First-principles data

Formula & Space group & Case & Functional & Remark & Calculated band gap [eV] \\
\hline
Ba$_{4}$SnF$_{10}$ & I4/m & - & M06-SX & - & 6.23 \\
MgPb$_{4}$S$_{5}$ & R$\bar{3}$m & -1.5% [11$\bar{2}$0] uniaxial strain & SCAN+rVV10 & - & 0.40 \\
Pd3AuSn2Sb6 & R-3 & - & GGA-PBEsol & - & 0.00 \\
SrCaZnP2 & Cmc21 & -1% biaxial strain in the (001) plane & PBEsol0 & - & 2.18 \\
Ni$_{2}$AgSb & P4/mmm & - & HSE06 hybrid DFT & - & 0.00 \\
H$_{4}$Hg$_{2}$N$_{2}$BrCl & Pmm2 & ε$_{biax}$ = -1.2% in the (001) plane & HSE06 hybrid DFT & - & 3.54 \\
La2YBiTe2 & Imm2 & -2.4% uniaxial strain along [001] & HSE06 hybrid DFT & - & 0.00 \\
ordered BeSiP$_{0.5}$As$_{1.5}$ & C2 & - & GGA-PBEsol & - & 0.80 \\
Y2TaNbO8 & P-1 & - & HSE06 hybrid DFT & - & 5.13 \\
C$_{6}$H$_{6}$ClNO & P2$_{1}$ & - & HISS+SOC & - & 5.22 \\
CuCdAlSe3 & Cm & - & DFT-LDA & doubtful: the gap is so narrow that the bands may be crossed or inverted & 0.08 \\
AgScInAl & Pmmm & -0.75% [010] uniaxial strain & DFT-LDA & - & 0.00 \\